Formula  Space group  Case  Theory  Result
tetragonal Sn₄Pt  P4/nbm  (100) facet, 9.7 Å film  DFT (LDA)  density of states within about 0.2 eV of the Fermi energy 0.420 states/eV per atom
CdHgSeTe  Pmc21  (010) surface, 7.7 Å film  BEEF-vdW  EA 4.39 eV